DFT results

compound	symmetry	case	method	longest distance from V to its first shell of neighbours [Å]	strain normal to the (001) plane [%]
VWN₂	Pmn2₁	under biaxial strain of +4.5% in the (001) plane	r2SCAN meta-GGA	2.031	-4.790